{"formula": "CdClI", "sg": "P2_1/m, #11", "xc": "r2SCAN+rVV10", "polycrystalline shear modulus in the Voigt-Reuss-Hill approximation [GPa]": 7.90, "aggregate Young's modulus Y (VRH) [GPa]": 20.61, "polycrystalline Poisson's ratio ν (Hill average)": 0.305}
{"formula": "C4Br4S3", "sg": "P-1, #2", "xc": "DFT (LDA)", "remark": "doubtful", "direction-averaged hole mass mh (harmonic mean) [mₑ]": 3.820}
{"formula": "F", "sg": "I4/m, #87", "case": "at 8 GPa", "xc": "DSH", "computed lowest direct bandgap [eV]": 11.60}
{"formula": "Ni", "sg": "Fm-3m, #225", "case": "-1.5% uniaxial strain along [111]", "experiment": "unstrained Ni (fcc, Fm-3m): saturation moment per atom 0.604 μB", "xc": "OFR2", "magnetic moment per atom [μB per atom]": 0.66}
{"formula": "TiMnIrRu", "sg": "F-43m", "xc": "DFT-r2SCAN", "computed bandgap energy [eV]": 0.00}
{"formula": "CmCl3", "sg": "P63/m", "case": "+2.4% shear strain between [11-20] and [1-100]", "xc": "DFT-r2SCAN", "remark": "without LO-TO splitting", "ω_max(Γ) [1/cm]": 263}
{"formula": "RuTa2N3", "sg": "P-6, #174", "xc": "DFT-PBEsol", "density of states within about 0.2 eV of the Fermi energy [states/eV per atom]": 0.639}
{"formula": "Ag2HgSnSTe3", "sg": "Cc", "xc": "DFT-r2SCAN", "volume per atom [Å³/atom]": 31.5}
{"formula": "Ir2Sc4Cd", "sg": "R-3m, #166", "xc": "DFT-r2SCAN", "C33 [GPa]": 161.7, "C44 [GPa]": 46.47, "polycrystalline Poisson's ratio ν (Hill average)": 0.367, "longitudinal acoustic velocity (polycrystalline average) [km s⁻¹]": 4.440, "polycrystalline shear wave velocity [km s⁻¹]": 2.034, "elastic Debye temperature θD [K]": 252.4}
{"formula": "AlSc2Y3N6", "sg": "Pmm2, #25", "xc": "MVS", "electron band mass [mₑ]": 0.28}
{"formula": "PbSnGe3Si", "sg": "Cm, #8", "case": "Cm order with 71% unlike pairs", "xc": "rSCAN", "density of states within about 0.4 eV of the Fermi energy [states/eV per atom]": 0.062}
{"formula": "AlPb2Mn5", "sg": "I4/mmm, #139", "xc": "PBEsol+DMFT", "largest paramagnetic-state d-shell local moment at long times [μB]": 3.051, "largest instantaneous d-shell magnetic moment [μB]": 3.334}